First-principles data

Compound	Space group	Method	Result
tetragonal CaRhPdGa2	I-4m2	r²SCAN	imaginary dielectric function ε_2 (interband only) at 0.5 eV 49; imaginary dielectric function ε_2 (interband only) at 0.75 eV 31; imaginary dielectric function ε_2 (interband only) at 1 eV 31; imaginary dielectric function ε_2 (interband only) at 1.25 eV 25; imaginary dielectric function ε_2 (interband only) at 1.5 eV 19; imaginary dielectric function ε_2 (interband only) at 2 eV 20
Mn2Pt8P	P4/mmm	r²SCAN	imaginary dielectric function ε_2 (interband only) at 0.5 eV 76; imaginary dielectric function ε_2 (interband only) at 0.75 eV 45; imaginary dielectric function ε_2 (interband only) at 1 eV 36; imaginary dielectric function ε_2 (interband only) at 1.25 eV 30; imaginary dielectric function ε_2 (interband only) at 1.5 eV 32; imaginary dielectric function ε_2 (interband only) at 2 eV 27
rhombohedral Ag8ZnGa6	R-3	r²SCAN	imaginary dielectric function ε_2 (interband only) at 0.5 eV 143; imaginary dielectric function ε_2 (interband only) at 0.75 eV 78; imaginary dielectric function ε_2 (interband only) at 1 eV 56; imaginary dielectric function ε_2 (interband only) at 1.25 eV 48; imaginary dielectric function ε_2 (interband only) at 1.5 eV 36; imaginary dielectric function ε_2 (interband only) at 2 eV 22
Y3Ag2In3	P-62m	r²SCAN	imaginary dielectric function ε_2 (interband only) at 3 eV 13; imaginary dielectric function ε_2 (interband only) at 5 eV 5.0
orthorhombic TiFe2Pt3	Pmmm	r²SCAN	imaginary dielectric function ε_2 (interband only) at 0.5 eV 48; imaginary dielectric function ε_2 (interband only) at 0.75 eV 35; imaginary dielectric function ε_2 (interband only) at 1 eV 24; imaginary dielectric function ε_2 (interband only) at 1.25 eV 26; imaginary dielectric function ε_2 (interband only) at 1.5 eV 29; imaginary dielectric function ε_2 (interband only) at 2 eV 32
TaRh4In3	P4/mmm	r²SCAN	imaginary dielectric function ε_2 (interband only) at 3 eV 12; imaginary dielectric function ε_2 (interband only) at 5 eV 10
monoclinic VAsP	C2/m	r²SCAN	imaginary dielectric function ε_2 (interband only) at 3 eV 23; imaginary dielectric function ε_2 (interband only) at 5 eV 19
hexagonal Ni5CuSi3	P6_3/mcm	r²SCAN	imaginary dielectric function ε_2 (interband only) at 0.5 eV 56; imaginary dielectric function ε_2 (interband only) at 0.75 eV 22; imaginary dielectric function ε_2 (interband only) at 1 eV 16; imaginary dielectric function ε_2 (interband only) at 1.25 eV 12; imaginary dielectric function ε_2 (interband only) at 1.5 eV 14; imaginary dielectric function ε_2 (interband only) at 2 eV 12
monoclinic Ti3TaN	C2/m	r²SCAN	imaginary dielectric function ε_2 (interband only) at 3 eV 15; imaginary dielectric function ε_2 (interband only) at 5 eV 9.9
orthorhombic SrPd5Sn2	Immm	r²SCAN	imaginary dielectric function ε_2 (interband only) at 0.5 eV 81; imaginary dielectric function ε_2 (interband only) at 0.75 eV 41; imaginary dielectric function ε_2 (interband only) at 1 eV 31; imaginary dielectric function ε_2 (interband only) at 1.25 eV 25; imaginary dielectric function ε_2 (interband only) at 1.5 eV 23; imaginary dielectric function ε_2 (interband only) at 2 eV 17
tetragonal CaY2Au2	P4/mbm	r²SCAN	imaginary dielectric function ε_2 (interband only) at 0.5 eV 79; imaginary dielectric function ε_2 (interband only) at 0.75 eV 44; imaginary dielectric function ε_2 (interband only) at 1 eV 30; imaginary dielectric function ε_2 (interband only) at 1.25 eV 30; imaginary dielectric function ε_2 (interband only) at 1.5 eV 21; imaginary dielectric function ε_2 (interband only) at 2 eV 11
Ti3Rh2IrGa3	P-62m	r²SCAN	imaginary dielectric function ε_2 (interband only) at 0.5 eV 29; imaginary dielectric function ε_2 (interband only) at 0.75 eV 23; imaginary dielectric function ε_2 (interband only) at 1 eV 22; imaginary dielectric function ε_2 (interband only) at 1.25 eV 18; imaginary dielectric function ε_2 (interband only) at 1.5 eV 21; imaginary dielectric function ε_2 (interband only) at 2 eV 23
LaRu2In2B	P4/mmm	r²SCAN	imaginary dielectric function ε_2 (interband only) at 0.5 eV 52; imaginary dielectric function ε_2 (interband only) at 0.75 eV 33; imaginary dielectric function ε_2 (interband only) at 1 eV 30; imaginary dielectric function ε_2 (interband only) at 1.25 eV 22; imaginary dielectric function ε_2 (interband only) at 1.5 eV 16; imaginary dielectric function ε_2 (interband only) at 2 eV 14
cubic Ti2CrCo	Fm-3m	r²SCAN	imaginary dielectric function ε_2 (interband only) at 0.5 eV 25; imaginary dielectric function ε_2 (interband only) at 0.75 eV 28; imaginary dielectric function ε_2 (interband only) at 1 eV 34; imaginary dielectric function ε_2 (interband only) at 1.25 eV 32; imaginary dielectric function ε_2 (interband only) at 1.5 eV 31; imaginary dielectric function ε_2 (interband only) at 2 eV 17
orthorhombic Zr3RuN	Cmcm	r²SCAN	imaginary dielectric function ε_2 (interband only) at 3 eV 15; imaginary dielectric function ε_2 (interband only) at 5 eV 10
tetragonal NbW5Mo2	I4/mmm	r²SCAN	imaginary dielectric function ε_2 (interband only) at 0.5 eV 33; imaginary dielectric function ε_2 (interband only) at 0.75 eV 24; imaginary dielectric function ε_2 (interband only) at 1 eV 23; imaginary dielectric function ε_2 (interband only) at 1.25 eV 29; imaginary dielectric function ε_2 (interband only) at 1.5 eV 32; imaginary dielectric function ε_2 (interband only) at 2 eV 27
hcp In	P6_3/mmc	r²SCAN	imaginary dielectric function ε_2 (interband only) at 3 eV 2.8; imaginary dielectric function ε_2 (interband only) at 5 eV 0.81
MgPt6Zn8	R-3	r²SCAN	imaginary dielectric function ε_2 (interband only) at 3 eV 9.2; imaginary dielectric function ε_2 (interband only) at 5 eV 4.8
orthorhombic Y2NiGa3	Pmm2	r²SCAN	imaginary dielectric function ε_2 (interband only) at 0.5 eV 59; imaginary dielectric function ε_2 (interband only) at 0.75 eV 35; imaginary dielectric function ε_2 (interband only) at 1 eV 25; imaginary dielectric function ε_2 (interband only) at 1.25 eV 18; imaginary dielectric function ε_2 (interband only) at 1.5 eV 23; imaginary dielectric function ε_2 (interband only) at 2 eV 14
hexagonal Hf4C2BiAs	P-6m2	r²SCAN	imaginary dielectric function ε_2 (interband only) at 3 eV 9.5; imaginary dielectric function ε_2 (interband only) at 5 eV 11
orthorhombic Hf6RuZn5	Cmmm	r²SCAN	imaginary dielectric function ε_2 (interband only) at 0.5 eV 45; imaginary dielectric function ε_2 (interband only) at 0.75 eV 39; imaginary dielectric function ε_2 (interband only) at 1 eV 42; imaginary dielectric function ε_2 (interband only) at 1.25 eV 37; imaginary dielectric function ε_2 (interband only) at 1.5 eV 32; imaginary dielectric function ε_2 (interband only) at 2 eV 26
Ti3CSbN	P-3m1	r²SCAN	imaginary dielectric function ε_2 (interband only) at 3 eV 11; imaginary dielectric function ε_2 (interband only) at 5 eV 9.5
Ti5Zn4Ga	P4/mmm	r²SCAN	imaginary dielectric function ε_2 (interband only) at 0.5 eV 41; imaginary dielectric function ε_2 (interband only) at 0.75 eV 31; imaginary dielectric function ε_2 (interband only) at 1 eV 26; imaginary dielectric function ε_2 (interband only) at 1.25 eV 24; imaginary dielectric function ε_2 (interband only) at 1.5 eV 22; imaginary dielectric function ε_2 (interband only) at 2 eV 17
rhombohedral HfMo2Be9	R-3m	r²SCAN	imaginary dielectric function ε_2 (interband only) at 0.5 eV 62; imaginary dielectric function ε_2 (interband only) at 0.75 eV 50; imaginary dielectric function ε_2 (interband only) at 1 eV 40; imaginary dielectric function ε_2 (interband only) at 1.25 eV 39; imaginary dielectric function ε_2 (interband only) at 1.5 eV 40; imaginary dielectric function ε_2 (interband only) at 2 eV 30